Calculated properties

We ran transition-state theory on HSE06-D3(BJ)//r²SCAN+rVV10 on the reaction O-WCl4* + AlEt3 → O-WEtCl3* + AlEt2Cl (ligand swap with a co-reactant; following O-H* + WCl5 → O-WCl4* + HCl; the grafted W is bonded to one O and one OH of the surface) on α-cristobalite SiO2(101) with 4.9 single Si-OH groups per nm² (1.63 nm² cell) (remark: not checked against measurements; a lower path may exist; the products lie above the transition state) and found that its log10(k/s⁻¹) from the adsorbed state at 100 °C is 10.3, its log10(k/s⁻¹) from the adsorbed state at 200 °C is 10.7, its log10(k/s⁻¹) from the adsorbed state at 300 °C is 10.9 and its log10(k/s⁻¹) from the adsorbed state at 400 °C is 11.1.